First-principles data

PBEsol on r2SCAN+rVV10 geometries run on tungsten substituted for titanium at the head-to-tail 90° (101) domain boundary in tetragonal PbTiO3, charge: +2, defect position (nonpolar parent cell): (0.5, 0.5, 0.5), domain-wall area per defect: 89 Å² (remark: not checked against measurements; the periodic cell distorts the wall's potential step; uncorrected for its images' field, which can attract the wall) finished: Eb to the domain wall (positive if attractive) = 0.086 eV, magnitude of the defect energy difference between the two domains = 0.000 eV
DFT-HSE06 run on rutile GeO2 (P4_2/mnm), osmium incorporated on the germanium sublattice, charge +1, spin 3/2, about D2h symmetry, nucleus: O with 2 Ge at 1.89 Å and 1 Os at 1.94 Å, 1.94 Å from the atom with the most spin, mean of 2 alike (remark: the ground state is unsure) finished: p-orbital spin population in the atom's PAW sphere = 0.059 electrons
rev-vdW-DF2 run on surface reaction CpAl(N(CH3)2)2(ads) → CpAl(N(CH3)2)(ads) + N(CH3)2(ads) on Al/Ru-terminated RuAl(110) (remark: this method missed its lab check; an adsorbate's ring lies on the surface, and has nearly left its metal) finished: barrier height from the adsorbed reactant to the transition state = 1.23 eV
r2SCAN+rVV10 run on hydroxylated (0001) surface of α-Al2O3 with a bridging OH density of 15.3 nm⁻², C atom (in C4H13AlN; bonded to 3 H and N; one of 2 alike) of the adsorbed product of the step O-H* + AlH3(NEtMe2) → O-AlH2(NEtMe2)* + H2, surface coverage 0.73 nm⁻² (remark: the product may have lower forms) finished: C-H bond length (min) = 1.09 Å, max. C-H bond distance = 1.10 Å, bonded C–N distance = 1.47 Å, height relative to the topmost heavy atom of the surface before adsorption = 3.0 Å
r2SCAN molecular dynamics run on Si(111), with one H on each top Si atom, then modified (added HF: 3.5 per nm²), recoil ejection of F from the surface, kick along the outward normal to the F atom, which has 1 F-Si bond to the surface and lies 0.28 Å below the highest atom, 1.15 nm² cell at 0 K, one trajectory after a recoil of 4.66 eV, the departing fragment being the kicked atoms with any ligands that hung on them, less any that have broken away (remark: may be off, as the trajectory didn't conserve energy well) finished: force opposing the fragment's departure at 435.51 fs = -0.91 eV/Å
r2SCAN on r2SCAN+rVV10 geometries run on bare (0001) face of beta-Si3N4, N atom (bonded to 2 C and Zr) of intact adsorbed Zr(NMe2)4, surface coverage 0.67 nm⁻² (remark: the surface is metastable, as it has a lower form; partly dissociated, with a bond stretched by over 18%) finished: initial-state Bader charge of N (no core hole) = -1.25 e, N Bader charge (core-hole state, incl. hole charge) = -1.19 e, core-hole-induced increase in the adsorbate's Bader electron count (overestimates CT) = 0.28
DD-r2SCAN run on bixbyite In2O3 (Ia-3), Zn on In's site, on the In site with 6 O neighbours at a mean 2.19 Å, net spin 1 μB at charge 0 and 0 μB at charge -1, in a metastable form at charge 0 (remark: the same atoms are lower as another defect; such barriers missed their lab check, and real ones can be far lower) finished: classical electron-capture energy barrier from the crossing of the configuration-coordinate curves, initial charge 0 = 0.12 eV, Marcus barrier for electron capture in charge state 0 = 0.33 eV
DFT-HSE06 run on GaN, defect pair of arsenic incorporated on the nitrogen sublattice and calcium incorporated on the gallium sublattice, minimum-energy configuration at every charge state (remark: not checked against measurements) finished: relaxation volume ΔV_rel of the 0 charge state = 26.8 Å³, dE_f/dε for biaxial strain in the (001) plane, tension positive, q = 0 = -690 meV/%, strain coefficient of the formation energy for uniaxial stress along [100], tension positive, charge state q = 0 = -235 meV/%
DFT-r2SCAN run on cubic Y2O3 (Ia-3), defect pair of a vacant yttrium site and an interstitial hydrogen atom, charge -2, C1 symmetry, local vibrational mode: the 3rd highest of 3 found about its light atoms, a bend or wag of H across its bond to O (remark: its lab check passed, but had no case like this) finished: harmonic wavenumber shift Δν for ¹⁸O-for-¹⁶O substitution at a neighboring oxygen atom = -3.3 cm-1
transition-state theory on r2SCAN+rVV10 run on glassy Ta3N5, reaction Ta-N + H2 → Ta-H + H-N of one molecule with one Ta-N bond, bond selected as typical, Ta–N distance 2.18 Å, first shell of 6 N for the attacked Ta and 3 Ta for the leaving N, Ta–N–Ta angles involving the bond 92°, 95° (remark: not checked against measurements; a learned potential made the glass; may be several orders of magnitude too high; the search is unsure in glasses with a metal; the attacked bond doesn't fully break; no tunnelling or back reaction) finished: decadic logarithm of the rate in s⁻¹, normalised per bond, with the dissolved molecules in equilibrium with 1 bar of gas at 25 °C = -27.9
DFT-HSE06 run on zircon-type HfSiO4, defect pair of a silicon antisite on the hafnium site and yttrium incorporated on the hafnium sublattice, charge -2, spin 1/2, about C1 symmetry, nucleus: Hf with 8 O at 2.03 to 2.31 Å, 3.45 Å from the atom with the most spin (remark: the isotropic part lacks core polarization) finished: principal component of A(¹⁷⁷Hf) with the smallest absolute value = -1.58 MHz, ¹⁷⁷Hf HFC principal value Aii (second largest in magnitude) = -1.66 MHz, largest-magnitude principal value of the ¹⁷⁷Hf hyperfine tensor = -1.75 MHz
rev-vdW-DF2 run on reaction MoH2(EtCp)2* → MoH2(cyclo[C(CHCH3)CHCHCHCH])(EtCp)* + H* on Mo(110) precovered with 9.1 O per nm², surface cell area 1.75 nm² (remark: this method missed its lab check on clean surfaces' barriers) finished: apparent activation energy relative to the gas-phase reactant = -3.17 eV, ETS(covered) − ETS(clean), both relative to the gas phase = 1.29 eV
DFT-r2SCAN run on Ta4N5 (I4/m), calcium hopping between interstitial positions (remark: not checked against measurements) finished: 3D migration barrier = 5.04 eV, formation energy of the highest transition state for Ca migration, referenced to bulk Ca = 5.32 eV
rev-vdW-DF2 run on Ni(Me-amd)2 adsorbed on Al-terminated NiAl(100), Me-amd: N,N'-dimethylacetamidinate (remark: this method missed its lab check; some starts fell apart, so it may be short-lived) finished: adsorption energy (negative values indicate binding) = -6.32 eV, formation energy referenced to solid Ni and gas-phase CH4, NH3 and H2 = 4.12 eV
rev-vdW-DF2 run on Langmuir–Hinshelwood step Si3H8* + I* → SiH3SiH2SiH2* + HI* on I-precovered (6.5 I per nm²), Si-terminated TaSi2(10-12), surface cell area 1.53 nm² (remark: this method missed its lab check on clean surfaces' barriers; the surface itself rearranges; an adsorbed state may be short-lived; the barrier may be too high, as the path starts above the reactants' lowest state; the layer rearranges into a higher form than its reference, and a lower one may exist; the search may have missed a lower arrangement of the layer; a lower path, on which other bonds change too, may exist) finished: reverse activation barrier from the separately adsorbed products = 1.37 eV
PBEsol (partly with r2SCAN force constants) + T-matrix and Boltzmann transport run on ZnO, rhodium incorporated on the zinc sublattice, neutral defect with 3 unpaired electrons, concentration 1 × 10²⁰ cm⁻³, directionally averaged (remark: the same calculation in r2SCAN missed its lab check; leaves out scattering by the defect's spin or reorientation) finished: phonon heat conductivity at a temperature of 200 K = 40.6 W m⁻¹ K⁻¹, phonon heat conductivity at a temperature of 400 K = 21.7 W m⁻¹ K⁻¹, phonon heat conductivity at a temperature of 600 K = 14.3 W m⁻¹ K⁻¹
ωB97M-V//ωB97X-D3(BJ) run on gas-phase dissociative electron attachment e⁻ + Nb(O)Et3 → NbEt3⁻ (rearranged) + O (remark: not checked against measurements) finished: thermochemical threshold at 0 K = 7.26 eV
harmonic transition-state theory on optB88-vdW//rev-vdW-DF2 run on the reaction SiHCH3* → SiCH3* + H* on Si-terminated HfSi(210) (axes b < c < a) (remark: the same calculation in rev-vdW-DF2 missed its lab check on barriers) finished: log10(kf/s⁻¹) at 200 °C = 7.6, log10(kf/s⁻¹) at 300 °C = 8.7, log10(kf/s⁻¹) at 400 °C = 9.4, 300 °C reverse rate constant per site at unit coverages, log10(k/s⁻¹) = 12.9
r2SCAN+rVV10 run on glassy InGaZnO4, one Kr atom, static geometry at the minimum-energy site of one simulation cell, centre 2.09 Å from the closest atom of the guest-free glass, closest contact Kr···O = 2.74 Å (remark: a learned potential made the glass; bonds of the glass change) finished: maximum guest harmonic frequency in the frozen-host approximation = 190 cm-1, 2nd highest harmonic frequency from the guest-only partial Hessian = 130 cm-1, 3rd largest harmonic wavenumber of the guest species with the host immobilized = 100 cm-1
r2SCAN+rVV10 run on WSi2(110)/wz-AlN(0001)/WSi2(110) stack in short circuit, 8 cation planes thick, tetragonal WSi2 strained to fit the film, abrupt single-domain model, polarized from bottom to top, with one N vacancy in the outermost layer at the bottom interface, one per 75 Å², neutral cell, planes counted from the interface that the polarization points away from (remark: not checked against measurements; an electrode reconstructed) finished: average cation charge from Bader analysis in cation layer 1 = 2.36 e, average cation charge from Bader analysis in cation layer 2 = 2.40 e, average cation charge from Bader analysis in cation layer 3 = 2.40 e, average cation charge from Bader analysis in cation layer 4 = 2.40 e, average cation charge from Bader analysis in cation layer 5 = 2.40 e, average cation charge from Bader analysis in cation layer 6 = 2.40 e
DD-RSH-CAM run on YAG (Y3Al5O12) (Ia-3d), Au on Y's site (remark: spin-orbit coupling matters here, and is left out; less sure for a partly filled d or f shell; the host's gap may be too wide) finished: trap level Et − Ev (+1/0) = 2.04 eV, trap depth Ec − Et (+1/0) = 6.04 eV, trap level Et − Ev (0/-1) = 3.36 eV, trap depth Ec − Et (0/-1) = 4.72 eV, trap level Et − Ev (-1/-2) = 4.58 eV, trap depth Ec − Et (-1/-2) = 3.50 eV
DFT-r2SCAN run on CdSe (P6_3mc), WZ, [10-10] tension, other σij = 0 (remark: this method missed its lab check) finished: theoretical tensile strength, taken at the first true-stress peak = 7.52 GPa, ratio of theoretical strength to Young's modulus (σth/E) = 0.178
PBEsol on r2SCAN geometries run on F-bearing amorphous SiO2, rearranged, one impact of a neutral 25 eV Ar atom, incident along the normal, aimed at a point 0.1 Å from the highest atom, which is F, on a line that passes 0.10 Å from F 0.8 Å above the top and 1.02 Å from Si 0.4 Å below the top, slab at 0 K (remark: not checked against measurements; a longer run might end differently; the slab is thin for this impact; one trajectory, not a mean; a learned potential made the glass) finished: net impact-induced energy change after slab relaxation, counting departed species at rest and taking the unimpacted slab plus free projectile as zero = 4.28 eV
r2SCAN+rVV10//rev-vdW-DF2 run on NiCl2 on Ni(111) (remark: the same calculation in rev-vdW-DF2 missed its lab check) finished: adsorption energy (negative values indicate binding) = -3.24 eV, formation energy (reference species: Ni(s), HCl(g), H2(g)) = -2.16 eV